PET-MAD-S 1.6 (machine-learned potential) run on Ba₂Pt₈As [Cm], K_Ba center, substitution level 1/6 finished: energy of substitution = 2.30 eV
PBEsol run on Ge₆STe₅ [P1], neutral Te_Ge center (site 5 of 6), 24-atom simulation cell, with respect to the elemental phases (remark: doubtful) finished: formation enthalpy = 0.95 eV
r2SCAN run on MnCo₅Ga₄ [P4/mmm], (110)-oriented surface, 6.0 Å thick film (remark: doubtful: the cell isn't fully relaxed) finished: theoretical bandgap = 0.00 eV
HSE06 run on ordered AlSi₀.₅Ge₀.₅O₃ [P31m] finished: compression modulus = 156 GPa
r2SCAN run on Ba5Ga5Si [P-6m2], neutral Si-on-Ga antisite (4-fold site), 33-atom cell finished: density of states within about 0.4 eV of the Fermi energy = 0.344 states/eV per atom
HSEsol run on MgMnP [P4/nmm], (100)-oriented surface, 3.7 Å thick film finished: theoretical bandgap = 0.00 eV
r2SCAN+SOC run on AgInGa2 [P4/mmm], Au substituting for Ag, 1 in 8 finished: density of states within about 0.4 eV of the Fermi energy = 0.344 states/eV per atom
PBEsol run on Ba₂MgAu₃Zn₄ [P4̄m2], neutral Baᵢ center, 30-atom host supercell finished: density of states within about 0.4 eV of the Fermi energy = 0.523 states/eV per atom
PET-OMat-S (machine-learned potential) run on Ca2LaCu [P4mm], neutral Cu-on-La antisite, 32-atom cell, from the pure elements finished: formation enthalpy = 0.91 eV
PBEsol run on MgCd3S2Se2 [R3m] finished: harmonic average of the effective mass of holes over crystal directions = 0.282 mₑ, isotropic shear modulus μ (Hill approximation) = 16.35 GPa, E_Hill = 44.62 GPa, single-crystal elastic constant C11 = 81.96 GPa, single-crystal elastic constant C12 = 43.59 GPa
HSE06 run on ScHfAg, film, in (001) orientation,, ~12 Å thick ({001} of the parent tetragonal lattice), outermost Sc replaced by Y finished: theoretical bandgap = 0.00 eV
PBEsol run on BaSrNCl [R3m], (112̄0)-oriented surface, 15.7 Å thick film finished: EA = 1.35 eV
PBEsol run on Y₂Pt₄ZnGa₃ [C222], In_Ga center (8-fold site), substitution level 1/9 finished: a-axis length = 5.685 Å, lattice constant b = 5.688 Å, c-axis length = 11.23 Å, mean distance between the dopant and its 8 nearest neighbours = 2.781 Å, relative variation of the volume per atom = 1.077 %
HISS run on ordered Ba₀.₅Ca₀.₅ [P4/nmm], (100)-oriented surface, 9.3 Å thick film finished: theoretical bandgap = 0.00 eV
r2SCAN run on La₂AgCu [Pmc2₁], (110)-oriented surface, 3.7 Å thick film finished: theoretical bandgap = 0.00 eV
MACE-MPA-0 (machine-learned potential) run on ordered Cs₁.₅Rb₀.₅S [P4̄m2], O_S center, substitution level 1/16 finished: energy of substitution = 0.46 eV
HSEsol run on ScInS₃ [P2₁/m] finished: theoretical bandgap = 2.72 eV
revTPSS run on SnGe₅ [Cmc2₁] (remark: doubtful: it includes the strain energy of another functional's geometry) finished: enthalpy of formation = 0.03 eV/atom
rev-vdW-DF2 run on HfZrCoAs [P21/m], (100) surface, 9.9 Å film finished: WF = 4.25 eV
PBEsol run on Ba₂Au₅Ag₅ [Pmmm], Cs_Ba center (next to 12 Ag and 6 Au), x_Cs = 12.5% finished: density of states within about 0.4 eV of the Fermi energy = 0.380 states/eV per atom
PET-MAD-S 1.6 (machine-learned potential) run on IrIn₂O₆ [Pnnm], (001)-oriented surface, 13.1 Å thick film finished: surface energy per unit area = 1.52 J m⁻²
BLYP run on ordered YZn₂Ga₀.₅Al₁.₅ [P4̄m2], Sn_Ga center, substitution level 1/4 (remark: doubtful: it includes the strain energy of another functional's geometry) finished: energy of substitution = 0.76 eV
HSE06 run on ZrO₂ (zirconium oxide) [C2/m] finished: theoretical bandgap = 6.09 eV; vs measured: ZrO2 (phase not stated): band gap 5.8 eV (gate oxide)
PBEsol run on Al3P2As [P-4m2], neutral Al vacancy (site 1 of 4), 48-atom cell finished: theoretical max. energy gap near E_F = 1.092 eV, theoretical energy gap between occupied and unoccupied states = 0.000 eV